Calculated properties

r²SCAN run on Pb2ZrTiO6 (space group Pm) finished: mean Bader basin volume (Pb) = 20.5 Å³, mean Bader basin volume (Zr) = 10.1 Å³, mean Bader basin volume (Ti) = 7.2 Å³, mean Bader basin volume (O) = 13.2 Å³
r²SCAN run on Fe₂Rh₃Pd₂ (space group Cmmm) finished: field gradient Vzz (Fe) = 1.84 ×10²¹ V/m², field gradient's asymmetry (Fe) = 0.02, field gradient Vzz (Pd) = 3.70 ×10²¹ V/m², field gradient's asymmetry (Pd) = 0.22, quadrupole coupling size (Pd) = 59.1 MHz, highest NQR line (Pd) = 17.6 MHz
r2SCAN shifted to the HSE06 gap run on HfSnO₄ (space group I-4m2) finished: refractive index at long wavelengths = 1.89, electronic permittivity = 3.57, refractive index at 589 nm = 1.92, birefringence at long wavelengths = 0.019, birefringence at 589 nm = 0.019, Abbe number = 42
r2SCAN+rVV10 run on Rb3TaPo3Se (space group R3m) finished: distance to the next valence band = 0.32 eV